First-principles data

Compound & System & Method & Remark & Integrated IR absorption intensity per cell, polarised along the surface normal [km/mol] \\
\hline
a-SiO$_2$ surface at a coverage of 4.1 OH/nm² & band of the skeletal bend at Si bonded to C and three O (mixed with the antisymmetric Si-O stretch of O bonded to C and Si; one mode per cell) at the reacting site after the step O-H* + Si(nPr)(OMe)3 → O-Si(nPr)(OMe)2* + MeOH, supercell cross-section 1.5 nm² & rev-vdW-DF2 & not checked against measurements; one small patch, and a learned potential made the glass; the product may have lower forms & 0.0 \\
clean Si(001)-2×1 & band of the scissor of GeH2 bonded to Ge and Si (mixed with the scissor of GeH2 bonded to Ge; one mode per cell) at the reacting site after the step Ge2H6(g) → Ge2H5* + H* (at neighbouring atoms of two dimers in one row (bare Si and bare Si)), 2.4 nm² cell & r2SCAN+rVV10 & not checked against measurements; this method's intensities are noisy on Si and Ge, and weak ones by twofold or more; the product may have lower forms & 36 \\